formula	space group	case	theory	remark	result
antipolar orthorhombic (Pbca) ZrO2 with Ga on 6.25% of the cation sites and V on 6.25% of the cation sites	-	stress-free, one quasi-random Zr28Ga2V2O64 cell	r2SCAN	not checked against measurements	relative energy (monoclinic phase = 0) 69.0 meV per formula unit
a-Si3N4 with 4.3 NH2/nm² and 4.3 NH/nm²	-	etch step (*N)2(*NH)SiF + HF(g) → (*N)(*NH)SiF2 + *NH (HF breaking the Si-N back bond (to *N), with a neighbouring group of the surface as the proton's relay), at the silicon atom that originally has one 1.61 Å Si-F bond and 1.70, 1.78 and 1.82 Å Si-N bonds, losing the 1.82 Å bond, 1.16 nm² per cell	HSE06-D3(BJ)//r²SCAN+rVV10	one patch of a glass that a learned potential made; one site of one small amorphous model; the surface is metastable, as it has a lower form	calculated electronic band gap of the thin slab prior to the step, with surface states included 4.55 eV; energy of the highest occupied state of the initial slab, referenced to vacuum -5.40 eV; lowest unoccupied level of the slab relative to the vacuum level before reaction -0.85 eV
h-boron nitride	-	H(i)–Mg(B) complex, at the measured lattice, charge -1, spin 1/2, about Cs symmetry, nucleus: N with 2 B at 1.39 to 1.40 Å and 1 Mg at 1.95 Å, 3.97 Å from the atom with the most spin, mean of 2 alike	r²SCAN on HSE06 geometries	this charge is never the stable one; in a test radical the isotropic part was over 25% off the all-electron value	isotropic ¹⁴N hfcc 0.83 MHz; dipolar hyperfine coupling T of ¹⁴N (A∥ = A_iso + 2T) 0.19 MHz
clean TiN(100) surface	-	adsorbed product of the step BH3 → BH2* + H*, adsorbate coverage of 0.86 per nm²	r²SCAN on r²SCAN+rVV10 geometries	the product may have lower forms	work function with the adsorbate present 3.52 eV
CH2CH2OH on Ru(0001) with 5.9 preadsorbed CH3 per nm²	-	lateral cell area: 1.02 nm²	rev-vdW-DF2	-	Bader net charge Q_ads -0.28 e; work-function difference between the surface with and without the adsorbate -0.01 eV; highest harmonic vibrational frequency of the adsorbate 3508 cm⁻¹
tetragonal STO	-	point defect Ni(Ti), charge -1, spin 1/2, about C1 symmetry, nucleus: O with 1 Ni at 1.92 Å, 1 Ti at 1.92 Å and 4 Sr at 2.66 to 2.79 Å, 1.92 Å from the atom with the most spin	HSE06	some of the distortion may be the host's own	a_iso(¹⁷O) -10.0 MHz; ¹⁷O dipolar hyperfine coupling T (A∥ = a_iso + 2T) 2.03 MHz; eQV_zz/h at the ¹⁷O nucleus -5.16 MHz; η 0.01; local spin population from Voronoi analysis -0.021 electrons; s contribution to the site's PAW-sphere spin magnetisation 0.001 electrons
cation–anion codoped Pca2₁ Hf0.5Zr0.5O2 (Al on 6.25% of cation sites, Cl on 3.12% of anion sites)	-	at zero stress, single quasirandom Hf15Zr15Al2O62Cl2 supercell without domain walls, tensor axes: 1 long axis, 3 along P (P = 0 in fluorite)	LDA	not checked against measurements	d33,f of a substrate-clamped film along the c axis -5.18 pm/V
non-crystalline In–Ga–Zn oxide with [In]:[Ga]:[Zn] = 2:1:3	-	In atom (bonded to 6 O at 2.13 to 2.41 Å), quenched sample no. 6, free of defects	HSE06 on r²SCAN geometries	such values missed their lab check, which had only other elements; a learned potential made the glass	indium-115 quadrupolar coupling C_Q 218 MHz
reaction CoCp(CO)2* → Co(cyclo[CCHCHCHCH])(CO)2* + H* on Co/Si-terminated CoSi(100) precovered with 15.4 H per nm²	-	lateral cell area: 1.56 nm²	harmonic transition-state theory on rev-vdW-DF2	this method missed its lab check on clean surfaces' barriers; the barrier may be too high, as the path starts above the reactants' lowest state; may be too fast, as any rise to the separated fragments isn't counted	log10 of the forward rate constant in s⁻¹ at 200 °C 7.2; log10 of the forward rate constant in s⁻¹ at 300 °C 8.2; log10 of the forward rate constant in s⁻¹ at 400 °C 8.8; decadic logarithm of the reactive sticking coefficient at 300 °C in the absence of blocking by the layer 0.0
gas-phase dissociation NiMe2(cod)⁻ → NiMe2⁻ + cod	-	cod: 1,5-cyclooctadiene	ωB97M-V//ωB97X-D3(BJ)	not checked against measurements; the double hybrid and the other functionals disagree	ΔE_diss(0 K) 0.35 eV
transfer of one fluorine atom from IrF6* to the surface, leaving IrF5*, on Al/Ir-terminated IrAl(110) with Ir preadsorbed at an areal density of 15.6 nm⁻²	-	lateral cell area: 1.02 nm²	rev-vdW-DF2	this method missed its lab check on clean surfaces' barriers; DFT didn't follow the whole path	activation energy from the adsorbed reactant 0.46 eV; Ea,app (from the gas-phase reactant) -1.93 eV; ΔETS relative to the clean surface (gas-phase reference for both) 2.24 eV
HZO (HfZrO4)	Pc	v(O)–Ga(Hf) complex, O site, 2 Hf + 1 Zr neighbours at a mean 2.11 Å, net moment 1 μB at charge -2 and 0 μB at charge -3	r2SCAN	it has rearranged away from the named sites; the host also self-traps holes; such values missed their lab check	emission FWHM at 0 K for hole capture in charge state -3 0.44 eV
ZrSi2	Cmcm	dissolved Cd, rich limits set by the pure elements or spontaneous vacancies, ignoring other compounds	PBEsol on r²SCAN geometries	the same calculation in r2SCAN missed its lab check	equilibrium activation energy Q for diffusion via Si vacancies in the Zr-rich limit, measured from its lowest-energy site 1.31 eV; equilibrium Ea for Si-vacancy-assisted diffusion from the ground-state site, Si-rich 2.45 eV
reaction 5 MoO2Br2(g) + 8 SiHCl3(g) + 18 H2(g) → Mo5Si3(s) + 5 SiBr2(g) + 24 HCl(g) + 10 H2O(g)	-	-	RPBE//rev-vdW-DF2	this method missed its lab check, putting depositions too far uphill	electronic reaction energy ΔEr 17.76 eV; ΔG at 200 °C with each gas at 1 bar 12.74 eV; ΔG at 300 °C with each gas at 1 bar 11.38 eV; ΔG at 400 °C with each gas at 1 bar 10.06 eV
reaction of adsorbed BH3 with adsorbed Cl to give adsorbed BH2 and adsorbed HCl on Rh(211) pre-covered with 5.6 Cl atoms per nm²	-	lateral cell area: 1.07 nm²	r²SCAN+rVV10//rev-vdW-DF2	not checked against measurements; the slab's lower magnetic state isn't used	reaction energy for separately adsorbed reactants and products 0.21 eV
a-SiBCN containing 8 at.% H (Si28B24N54C8H10 cell)	-	reaction Si-N + CH3OH → Si-OCH3 + H-N of one molecule with one Si-N bond, lowest-lying among such bonds considered	PBE0-D3(BJ) on r²SCAN+rVV10 geometries	barely checked against measurements; the glass is a bond-switching model; this glass's gap and easiest reactions may be those of defects; probably about 0.2 eV too low, to judge by coupled cluster on molecules	transition-state energy relative to the gas-phase molecule and pristine glass -0.62 eV
the reaction CH3C* → CH3* + C* on Al-terminated Ni2Al3(10-11)	-	-	harmonic transition-state theory on r²SCAN+rVV10//rev-vdW-DF2	the same calculation in rev-vdW-DF2 missed its lab check on barriers	log10 of the forward rate constant in s⁻¹ at 200 °C -5.3; log10 of the forward rate constant in s⁻¹ at 300 °C -2.1; log10 of the forward rate constant in s⁻¹ at 400 °C 0.1; base-10 logarithm of the per-site reverse rate constant in s⁻¹ at 300 °C and unit coverages -4.0
van der Waals bilayer of WSSe in AbA BcB registry with the Se sides of its two Se-W-S layers facing each other	-	out-of-plane pressure of 2 GPa, stacking labeled bottom to top, anions in uppercase	LDA	not checked against measurements	interlayer spacing d (between the facing atomic planes) 2.932 angstrom; potential step ΔV (upper minus lower vacuum) -74.9 mV; interlayer C-mode frequency (rigid-layer approximation) 22.5 cm⁻¹; interlayer breathing frequency ωLB in the rigid-layer model 36.9 cm⁻¹; VB splitting at K (top two bands) 102 meV; atom-averaged electrostatic potential of the upper layer minus that of the lower layer -70.1 mV
polar Pca2₁ HfO2 with cation-site fractions of 3.12% Mg and 6.25% Ta	-	at zero stress, single quasirandom Hf29Ta2MgO64 supercell without domain walls, tensor axes: 1 long axis, 3 along P (P = 0 in fluorite)	r2SCAN	not checked against measurements	elastic tensor component C44 94 GPa; elastic tensor component C55 89 GPa; elastic tensor component C66 131 GPa
antipolar orthorhombic (Pbca) HfO2 with La on 12.5% of the cation sites and compensating vacancies on 3.12% of the O sites, with the dopants filling adjacent cation planes in turn, normal to the polar phase's a axis	-	Hf28La4O62 periodic cell, no epitaxial constraint, relaxed lattice	r²SCAN+rVV10	not checked against measurements	calculated VBM–CBM gap (counting any defect levels) 4.49 eV
cubic yttria	-	v(O)–Ge(Y) complex, charge -3, on the Y site with 6 O at 2.25 to 2.33 Å, atom: Y with 5 O at 2.26 to 2.33 Å and 1 Ge at 2.81 Å, 2.4 Å from the defect	PBEsol ΔSCF on r²SCAN geometries	such values missed their lab check, which had only other elements	Y 3d XPS chemical shift vs. the equivalent site in the defect-free crystal -1.41 eV; Y 3d core-level shift with respect to the site-averaged pristine bulk value -1.34 eV
clean InP(110) surface	-	surface In atom (bonded to 3 P, and to N of the adsorbate; 0.1 Å below the adsorbate-free surface's top heavy atom) beside the adsorbed product of the step NH3 → NH2* + H* (NH3 dissociates at a bond to H), adsorbate coverage of 0.68 per nm²	PBEsol ΔSCF on r²SCAN+rVV10 geometries	its lab check passed, but had no case like this; the product may have lower forms	XPS chemical shift of In 3d5/2 from the substrate component -0.29 eV
splitting of adsorbed SiH3I into adsorbed SiH3 and one iodine adatom on the silicon-terminated (210) face of HfSi (axis lengths b < c < a)	-	-	harmonic transition-state theory on RPBE//rev-vdW-DF2	it probably has a faster way to split; no saddle was found on the path	base-10 logarithm of the per-site reverse rate constant in s⁻¹ at 300 °C and unit coverages 10.6; log10 of the reactive sticking probability at 300 °C 0.0
Al(CH3)3* → Al(CH3)2* + CH3* on I-precovered, Al-terminated Al3Ta(110) (5.7 I/nm²)	-	lateral cell area: 1.4 nm²	optB88-vdW//rev-vdW-DF2	this method puts whole depositions too far uphill; the layer rearranges into a higher form than its reference, and a lower one may exist; it may split as it lands; an adsorbed state may be short-lived	reaction energy for separately adsorbed reactants and products -0.24 eV